Simulation summary

When EtCp* → cyclo[C(CHCH₃)CHCHCHCH]* + H* on Ir(111) is calculated with harmonic transition-state theory on rev-vdW-DF2 (remark: this method missed its lab check on barriers), the log₁₀ of the forward rate constant k_f (s⁻¹) at 200 °C is 9.7, the log₁₀ of the forward rate constant k_f (s⁻¹) at 300 °C is 10.3, the log₁₀ of the forward rate constant k_f (s⁻¹) at 400 °C is 10.7 and the log10 k_b (s⁻¹ per site, unit coverages) at 300 °C is 4.7.
We ran r²SCAN+rVV10 on rescaled rev-vdW-DF2 geometries on N substituting for one Cu atom in the first layer of the Cu(110) surface (N does not stay on-site when relaxed) (remark: the same calculation in rev-vdW-DF2 missed its lab check on pure metals) and found that its substitutional incorporation energy (N source: gaseous NH₃ minus 3/2 H₂, Cu sink: crystalline Cu) is 2.41 eV and its energy change on moving the impurity to this site from an equivalent site 3.7 Å below the surface is -1.31 eV.
When a C atom (in CH4Cl2HfN; bonded to 3 H and N) of the adsorbed product of the step O-HfCl3* + MeNH2 → O-HfCl2(NHMe)* + HCl (earlier: HfCl4 binds at O-H and loses Cl as HCl) on α-cristobalite SiO₂(101) slab with single (Q3) silanols at a coverage of 4.9 nm⁻² (θ = 0.61 nm⁻²) is calculated with PBEsol ΔSCF on r²SCAN+rVV10 geometries (remark: its lab check passed, but had no case like this; the product may have lower forms), the C 1s XPS peak position on a binding-energy scale zeroed at the adsorbate-free surface's vacuum level and calibrated with one measured line is 291.04 eV.
When a free-standing (101) film of 4 cation layers cut from polar orthorhombic (Pca21) HfO2 (polar axis c, with 1 × (F⁻ added on the positive face and O replaced by F on the negative face) per 36 Å² cell) is calculated with PBEsol on r²SCAN+rVV10 geometries (remark: not checked against measurements), the surface energy (mean of both faces, relative to the crystal and free HF and H2O at 0 K) is 1.05 J m⁻², the energy with respect to the bulk monoclinic (P21/c) phase and isolated HF and H₂O molecules at 0 K is 655.3 meV per cation, the energy of the parent bulk crystal relative to the bulk monoclinic (P21/c) phase is 60.0 meV per cation, the total-energy change from the pristine slab per charge pair introduced at the surfaces, with HF as reactant and H₂O as product (negative = exothermic) is -3.451 eV and the E_vac(P+ face) − E_vac(P− face) is -0.66 eV.
When O on Ge's site in diamond-cubic Ge (Fd-3m) (at the measured lattice, charge 0, atom: Ge with 1 O at 1.85 Å and 3 Ge at 2.44 to 2.56 Å, 1.9 Å from the defect) is calculated with r²SCAN ΔSCF (remark: such values missed their lab check; one k-point can split like atoms by about 0.3 eV; it made Ge-O's shifts about four times too small), the change in germanium 2p binding energy from its perfect-crystal value is 0.51 eV.
When a neutral Mg atom interacting with a neutral Ni atom in vacuum (most stable electronic state found, plus sign indicates excess positive charge on the Ni side) is calculated with scalar-relativistic r²SCAN, the dipole moment μ at an interatomic distance of 1 Å is -0.14 D, the dipole moment μ at an interatomic distance of 1.1 Å is 0.15 D, the dipole moment μ at an interatomic distance of 1.2 Å is 0.15 D, the dipole moment μ at an interatomic distance of 1.3 Å is -0.03 D, the dipole moment μ at an interatomic distance of 1.4 Å is -0.34 D and the dipole moment μ at an interatomic distance of 1.5 Å is -0.68 D.
We ran r²SCAN+rVV10 on one gallium atom on an unsupported, defect-free monolayer of 1T-TiS₂ (at the saddle point for penetration through the sheet) and found that its absolute out-of-plane displacement from the sheet mid-plane is 0.06 Å, its q_Bader(Ga) is 0.99 e, its minimum Ga–S distance is 2.13 Å, its minimum Ga–Ti distance is 2.39 Å and its deformation energy, E_def, of the 2D sheet is 4.34 eV.
We ran transition-state theory on r²SCAN+rVV10 (no better than guessing on published processes) on the initial uptake of HfI4 after the inhibitor 3-hexyne (100 Pa; a layer with a one-molecule gap in each cell wherever it stays) on pristine W(110) compared with an amorphous Si₃N₄ surface carrying 4.3 NH₂ and 4.3 NH groups per nm² (p_precursor = 10 Pa) (remark: this method missed its lab check on sticking probabilities; first steps on ideal surfaces, not a film's selectivity; one patch of a glass that a learned potential made; the slab has a lower form; this approach missed its lab check on selectivity; uptake on Si3N4 may be too high; uptake on W(110) may be too high) and found that its log10 of the uptake rate ratio of W(110) to Si₃N₄ at 150 °C is 0.0, its log10 of the uptake rate ratio of W(110) to Si₃N₄ at 250 °C is 0.0 and its log10 of the uptake rate ratio of W(110) to Si₃N₄ at 350 °C is 0.0.
We ran optB88-vdW//r²SCAN+rVV10 on an inhibitor layer of butylphosphonic acid (bound by BuPO3H2 → PC4H10O3* + H*) on AlN(0001) with 75% of the surface Al atoms bearing NH₂ and 25% bearing NH₃ (cell footprint 1.00 nm²) (remark: r2SCAN+rVV10 missed its lab check on layers' densities and losses; the polar slab has an unscreened field; this layer may not form) and found that its full-layer coverage, until sites run out or further molecules gain over 0.5 eV less than the first is 4.0 molecules per nm².
When an inhibitor layer of (3-aminopropyl)triethoxysilane (bound by APTES + OH* → SiC9H22NO3* + H2O) on amorphous Al₂O₃ with 7.2×10¹⁴ OH/cm² (cell footprint 1.11 nm²) is calculated with optB88-vdW//r²SCAN+rVV10 (remark: r2SCAN+rVV10 missed its lab check on layers' densities and losses; another form of the layer is likelier; one patch of a glass that a learned potential made; some protons have moved; the full layer is unfavourable at 200 °C and 100 Pa; the slab has a lower form), the stepwise reaction energy per added molecule for a coverage increase from 1.8 to 2.7 molecules/nm² is -0.60 eV and the stepwise reaction energy per added molecule for a coverage increase from 2.7 to 3.6 molecules/nm² is 1.19 eV.
When dissociative electron ionisation of isolated RuBr(CO)₂ (products: RuBr(CO), CO⁺, 2 e⁻) is calculated with PBE0-D3(BJ)//ωB97X-D3(BJ) (remark: not checked against measurements; a ground state's spin is unsure), the thermochemical threshold E_th(0 K) is 16.25 eV.
When an O atom (bonded to 3 In and 1 Ga; 2.78 Å from the defect) at an O vacancy (charge 0; the missing O was bonded to 3 In and 1 Ga; nearest metals Ga at 1.5 Å, In at 1.8 Å, In at 2.3 Å, In at 2.8 Å and In at 3.8 Å) in amorphous indium gallium zinc oxide with an atomic ratio of In:Ga:Zn = 4:1:1 is calculated with HSE06 on r²SCAN geometries (remark: such values missed their lab check; a learned potential made the glass), the ¹⁷O quadrupole coupling constant (C_Q) is 3.31 MHz.
When the reaction Ta(CH3)3Cl2* + AlCl2* → Ta(CH3)3Cl* + AlCl3* on Al-terminated Al3Ta(110) is calculated with RPBE//rev-vdW-DF2 (remark: an adsorbed state has a lower form, perhaps behind a barrier; the barrier may be too low, as DFT didn't follow the whole path; no saddle, as the path falls straight to the products), the top of the proposed energy profile, referenced to the individually adsorbed reactants is 0.63 eV.
When Mn substituting for Ga at the P core of a 30° Shockley partial in cubic GaP (F-43m) (Burgers vector 1/6⟨112⟩, line along ⟨110⟩, glide plane (111), core structure: glide set, with its core atoms paired along the line, one defect per 15.4 Å of line) is calculated with r2SCAN meta-GGA, the shortest bond length of Mn at the dislocation core in the -1 charge state is 2.42 Å, the Löwdin atomic charge of Mn at the dislocation core (defect charge state -1) is 1.08 e, the Hirshfeld magnetic moment of Mn at the dislocation core in charge state -1 is 4.33 μB, the separation between the most favourable binding site and the centre of the dislocation core in charge state -1 is 1.7 Å and the excess Voronoi volume of its most stable site in the clean dislocation core, for charge state -1 is 9.5 %.
When the Σ3 [1-10] asymmetric tilt CSL boundary joining the (55-7) and (-1-13) planes in diamond-cubic carbon is calculated with r2SCAN meta-GGA (remark: from thin grains and few k-points, so it can be tenths of an eV off; a lower structure may exist; may depend on the cell's size), the topmost occupied level with respect to the bulk VBM is -0.30 eV and the lowest unoccupied level relative to the bulk CBM is -0.19 eV.
We ran r2SCAN meta-GGA on an intact O₂ molecule in the interstitial space of amorphous In–Ga–Zn oxide (In/Ga/Zn = 5/1/6) (charge -2, as a peroxide ion, with O bonded to Zn at 2.04 Å, In at 2.28 Å, and O bonded to Zn at 1.97 Å, In at 2.51 Å) (remark: a learned potential made the glass; in a larger cell the conduction band may take its electrons) and found that its oxygen–oxygen bond length is 1.491 Å, its highest harmonic wavenumber of the defect with the host atoms frozen is 858 cm^-1 and its average net Bader charge on that O is -0.71 e.
When the aqueous half-reaction [Cu(OH)2(H2O)3] + H⁺ + e⁻ ⇌ [Cu(OH)(H2O)] + 3 H2O is calculated with PBE0-D3(BJ)/SMD//B3LYP-D4 with no outer waters (remark: the same calculation in ωB97M-V/SMD missed its lab check; the method's mean absolute error on like measurements is 0.38 V), the standard redox potential (vs. SHE) is 1.01 V.
When gaseous HfCl3(NH2)⁻ (doublet, anion of: amidotrichlorohafnium) is calculated with ωB97X-D3(BJ), the shortest centre–ligand Hf–Cl bond distance is 2.441 Å, the longest Hf–Cl distance from the central atom to a ligand is 2.458 Å, the Hf–N distance is 2.066 Å, the min ∠Cl-Hf-Cl is 95 deg, the widest angle at hafnium between two Hf–Cl bonds is 161 deg and the θ_min(Cl–Hf–N) is 91 deg.
When SnO2 (P42/mnm) with Br on 3.12% of the O sites (1.7×10²¹ cm⁻³) (periodic array of neutral dopants, at the undoped r2SCAN lattice, site symmetry m, no spin-orbit coupling) is calculated with LAK on r²SCAN geometries (remark: the same calculation in HSE06 missed its lab check; another form is close in energy, and other methods may prefer it), the Moss–Burstein shift from rigid-band filling of the pure host to the same electron concentration is 1.776 eV, the m*_e,opt of the undoped host in the RBA at matched carrier density is 0.454 m_e and the rigid-band unscreened plasma energy of the pristine host at equal electron density is 2.29 eV.
When Ta_Mo at the (112) CTB in cubic Mo (Im-3m) is calculated with r2SCAN meta-GGA (remark: not checked against measurements), the segregation energy at the site closest to the fault plane (negative = bound) is 0.018 eV.
We ran binary-encounter-Bethe (BEB) theory on Hartree-Fock orbitals with an ωB97M-V threshold on gaseous P(OMe) (name: methoxophosphorus) (remark: not checked against measurements) and found that its 70 eV total electron ionisation (EI) cross-section is 7.59 Å², its 100 eV total electron ionisation (EI) cross-section is 7.38 Å², its 200 eV total electron ionisation (EI) cross-section is 5.86 Å², its 500 eV total electron ionisation (EI) cross-section is 3.44 Å² and its 1000 eV total electron ionisation (EI) cross-section is 2.08 Å².
When the gas-phase dissociative electron attachment e⁻ + SiMe2Ph → SiMe2⁻ + Ph is calculated with ωB97M-V//ωB97X-D3(BJ) (remark: not checked against measurements), the thermochemical threshold E_th(0 K) is 2.76 eV.
We ran HSE06 ΔSCF on r²SCAN+rVV10 geometries on an N atom (bonded to 2 C and Al) of intact adsorbed Al(NMe2)3 on bare Si(100), with buckled dimers (p(2×2)) (coverage 0.85 per nm²) (remark: not checked against measurements) and found that its N 1s XPS chemical shift from N bound to 2 C and one Al in gas-phase Al[N(CH3)2]3 is -0.10 eV.
We ran LDA on r²SCAN geometries on slip by 1/2[1-10] on the (111) plane in cubic Pt₃Ti (Pm-3m) (glide plane in the 2.26 Å interlayer gap) (remark: not checked against measurements) and found that its γ_usf, relaxed parallel as well as perpendicular to the slip plane is 746 mJ/m².
We ran LAK on r²SCAN geometries on an O atom (bonded to 3 In and 1 Ga; to 2 In and 1 Ga without the defect; 3.07 Å from the defect) at an O vacancy holding one H (charge +1; as H on metal; the missing O was bonded to 1 In and 2 Ga; nearest metals Ga at 1.8 Å, Ga at 2.2 Å, In at 2.5 Å, Ga at 2.8 Å and In at 3.6 Å) in amorphous indium gallium oxide with an atomic In:Ga ratio of 1:1 (remark: such values missed their lab check; a learned potential made the glass) and found that its ¹⁷O quadrupole coupling constant (C_Q) is 3.12 MHz.
We ran HSE06 (relaxed in HSE06) on one added water molecule (whole or as two hydroxyls) in amorphous In-Ga-Zn oxide (In:Ga:Zn = 1:4:1) (at a site beside a void where it rests at charge 0 as two hydroxyls, with O bonded to Ga at 1.90 Å, Zn at 2.08 Å, In at 2.38 Å, and O bonded to Zn at 1.96 Å, Zn at 2.11 Å, In at 2.28 Å) (remark: a learned potential made the glass; not checked against measurements, and a related check on crystals missed; one site in one model; includes a lasting rearrangement of the glass) and found that its E(2 OH) − E(intact molecule) is -0.13 eV.
When gaseous NbI (name: niobium monoiodide) is calculated with PBE0-D3(BJ)//ωB97X-D3(BJ) (remark: not checked against measurements), the vertical IE is 7.12 eV and the adiabatic ionization potential is 7.09 eV.
When the removal of SiH₃ from gaseous Mo(SiH₃)F₅ to leave MoF₅ is calculated with B2GP-PLYP-D3(BJ)//ωB97X-D3(BJ) (remark: not checked against measurements), the BDE at 0 K is 1.01 eV.
We ran harmonic transition-state theory on RPBE//rev-vdW-DF2 on the reaction NbH3Cp2* → NbH2Cp2* + H* on Si-terminated NbSi2(10-12) (remark: the surface itself rearranges) and found that its log₁₀ of the forward rate constant k_f (s⁻¹) at 200 °C is 4.9, its log₁₀ of the forward rate constant k_f (s⁻¹) at 300 °C is 6.2, its log₁₀ of the forward rate constant k_f (s⁻¹) at 400 °C is 7.2, its log10 k_b (s⁻¹ per site, unit coverages) at 300 °C is -1.6 and its log10 of the reactive uptake coefficient per gas-surface collision at T = 300 °C is -10.4.
We ran HSE06 (partly with r²SCAN force constants) + T-matrix and Boltzmann transport on a Li interstitial defect (Liᵢ) in monoclinic Ga₂O₃ (defects of charge +1 at 1×10²⁰ cm⁻³, no scattering by free electrons or holes, mean over crystal directions) (remark: the same calculation in r2SCAN missed its lab check on dopants that give free carriers; the defect's scattering is probably a little low) and found that its phonon thermal conductivity at 300 K including only the defect's force-constant perturbation and not its mass is 14.6 W/(m K).
We ran PBE0-D3(BJ)//ωB97X-D3(BJ) on the gas-phase dissociative ionization e⁻ + MoO2Cl2(NHMe2) → MoO2Cl2 + HNMe2⁺ + 2 e⁻ (remark: not checked against measurements) and found that its thermochemical threshold E_th(0 K) is 8.96 eV.
We ran scalar-relativistic r²SCAN on an isolated pair of neutral Se and Bi atoms (lowest electronic state found, relative to the separate atoms) (remark: not checked against measurements; lacks spin-orbit coupling, which matters here) and found that its pair potential V(r) at r = 1.8 Å is 5.684 eV, its pair potential V(r) at r = 2 Å is -0.049 eV and its pair potential V(r) at r = 2.2 Å is -2.341 eV.